{"formula": "amorphous In-Zn-O with In:Zn = 2:1", "case": "O atom (neighbours Zn at 1.98 Å (which has 4 O), In at 2.11 Å (5 O), In at 2.16 Å (5 O), In at 2.22 Å (5 O)), sample 4, generated by quenching, no defect introduced", "xc": "LAK ΔSCF on r2SCAN geometries", "remark": "not checked against measurements; a learned potential made the glass", "ΔBE(O 1s) relative to the O mean in the defect-free film [eV]": 0.58}
{"formula": "hydroxylated wurtzite ZnO(10-10) slab with surface densities of 3.0 terminal OH, 3.0 bridging OH and 3.0 H2O per nm²", "case": "O atom (in C9H21O3Ti; bonded to C and Ti; accepting an H bond from O; one of 3 alike) of the adsorbed product of the step O-H* + Ti(OiPr)4 → O-Ti(OiPr)3* + iPrOH, coverage = 0.75/nm2", "xc": "HSE06 ΔSCF on r2SCAN+rVV10 geometries", "remark": "not checked against measurements; the product may have lower forms", "ΔEB(O 1s) relative to O bonded to C and Ti in the free TTIP molecule [eV]": -0.45}